Computed values

- monoclinic HfO2 (No. 14), Lu–Ti complex (Lu_Hf–Ti_Hf), charge +2, spin 3/2, about C1 symmetry, nucleus: Ti with 7 O at 1.83 to 2.21 Å, part of the defect, 2.12 Å from the atom with the most spin: PBEsol on HSE06 geometries Voronoi atomic spin population ρ -0.045 electrons
- 4H-SiC, pair made of vanadium replacing Si and a missing C atom, 4H polytype, charge 0, spin 1/2, on the hexagonal site of C and the hexagonal site of Si, about Cs symmetry, nucleus: Si with 4 C at 1.87 to 1.89 Å, 5.17 Å from the atom with the most spin, mean of 2 alike: HSE06 Voronoi atomic spin population ρ -0.009 electrons, s-orbital spin population in the atom's PAW sphere -0.002 electrons, site-projected net spin of p character (PAW sphere) -0.004 electrons, Nd↑ − Nd↓ in the atom's PAW sphere -0.001 electrons